Crystal; Symmetry; Theory; Colour CIELAB (L*); Colour CIELAB (a*); Colour CIELAB (b*); Colour CIELAB (C*)
monoclinic HfIn; P2/m; r2SCAN; 76; 1; 0.00; 1
cubic TiV₃; Fm3̄m; r2SCAN; 75; 3; 0.00; 3